- gaseous BH3(OH2)⁺, doublet, cation of: aquatrihydridoboron: ωB97X-D3(BJ) shortest B-H distance (center to ligand) 1.176 Å, longest B-H distance (center to ligand) 1.272 Å, B-O distance 1.489 Å, smallest H-B-H angle 63 degrees, largest H-B-H angle 123 degrees, smallest H-B-O angle 111 degrees